InAl3N2P2 (P3m1), (11-20) surface, 3.5 Å film
functional: HSEsol
E_vac − E_VBM: 6.20 eV

CaSrNF(11-20) surface (R3m), 5.4 Å thick film
functional: PBEsol
E_vac − E_VBM: 2.58 eV

AlCo2Ta2Sb(110) surface (I-42d), 10.2 Å thick film
functional: r²SCAN
E_vac − E_VBM: 4.34 eV

AgScTe2(10-10) surface (P-3m1), 10.8 Å thick film
functional: HISS+SOC
E_vac − E_VBM: 5.73 eV

SnPbPo2(11-20) surface (R-3m), 9.2 Å thick film
functional: BEEF-vdW
E_vac − E_VBM: 4.57 eV

orthorhombic TlO4Cl (Pnma), (100) surface, 9.3 Å film
functional: LDA
E_vac − E_VBM: 7.36 eV

PtCaH4, (001)-oriented slab, thickness t ≈ 10 Å (ordered-cell indices), F substitution at the outermost H sites
functional: TM
E_vac − E_VBM: 4.81 eV

AlGaBAs3(100) surface (Imm2), 7.5 Å thick film
functional: LDA
E_vac − E_VBM: 4.89 eV

SrHN(010) surface (Pnma), 9.7 Å thick film
functional: PBEsol
E_vac − E_VBM: 2.84 eV

Mo4Te5Se2S, two-dimensional (2D) nanosheet
functional: r²SCAN
remark: doubtful
E_vac − E_VBM: 5.13 eV

BaNiO2 (Cmcm), (100) surface, 5.6 Å film
functional: GAM
E_vac − E_VBM: 2.34 eV

Bi2Sb4S4Te5 (Cm), two-dimensional (2D) nanosheet, N = 2 layers
functional: vdW-DF-cx
E_vac − E_VBM: 5.13 eV

Te2SeO7, two-dimensional (2D) nanosheet
functional: PBEsol
E_vac − E_VBM: 8.12 eV

Zn3S2Te(10-10) surface (P63mc), 3.4 Å thick film
functional: PBEsol
E_vac − E_VBM: 4.78 eV

Mo2WSe3Te3, Te_Se^{0} (next to 3 Mo) in a sheet, 27-atom supercell
functional: mTASK
remark: doubtful
E_vac − E_VBM: 4.67 eV

CdPbSe2(10-10) surface (P63mc), 3.7 Å thick film
functional: rev-vdW-DF2
E_vac − E_VBM: 5.26 eV